Computed values

Compound	Space group	Case	experimental value	Method	Calculated widest gap in the density of states around EF [eV]	Calculated energy of the lowest unoccupied state relative to the highest occupied state [eV]
beta-Si3N4	P63/m	In substituting for Si, 16.7% In	undoped Si3N4 (amorphous): band gap 5.0 eV (stoichiometric)	DFT (PBEsol)	3.207	0.000